DFT results

When palladium(II) oxide chloride (I41/amd) (element: O, hole: whole) is calculated with r2SCAN, with a whole hole, the first inflection of the O K edge with a whole hole is 530.8 eV, the first peak of the O K edge with a whole hole is 531.2 eV, the cross-section at the first peak of the O K edge with a whole hole is 2.037 Mb and the tallest peak of the O K edge with a whole hole is 531.2 eV.